Computed values

Calculations on the etch step (*O)3SiF + FNO(g) → (*O)2SiF2 + *ONO (FNO breaking the Si-O back bond) on amorphous SiO2 with 4.1 F per nm² (at the Si that starts bonded to F at 1.56, O at 1.61, O at 1.62 and O at 1.64 Å, whose 1.64 Å bond breaks, 1.45 nm² cell) with HSE06-D3(BJ)//r2SCAN+rVV10 (remark: one edge is a state of the slab's back; one patch of a glass that a learned potential made; one site of one small amorphous model; the surface is metastable, as it has a lower form) yield a calculated electronic band gap of the thin slab prior to the step, with surface states included of 7.63 eV, a vacuum-aligned HOMO level of the starting slab of -9.82 eV, an E_LUMO − E_vac of the slab before reaction of -2.19 eV, a calculated electronic band gap of the thin slab in the transition structure, with surface states included of 3.88 eV and a calculated post-reaction thin-slab bandgap (products adsorbed, surface states included) of 4.98 eV.
Calculations on the etch step Br2(g) → Br (held as an anion, near the surface but with no covalent bond to it) + Br (on a further Si and its neighbour Si), with the surface's Si-Si parted (the first reaction of Br2 near the Si-Si chain bond of (*Si)(*SiH)2SiBr) on H-terminated Si(110) (one H per surface Si atom) (simulation box with 1.25 nm² in-plane area) with r2SCAN+rVV10 (remark: its k-points omit Γ, so the gap may be too wide) yield a calculated electronic band gap of the thin slab prior to the step, with surface states included of 2.08 eV, a calculated electronic band gap of the thin slab in the transition structure, with surface states included of 1.62 eV and a calculated post-reaction thin-slab bandgap (products adsorbed, surface states included) of 1.43 eV.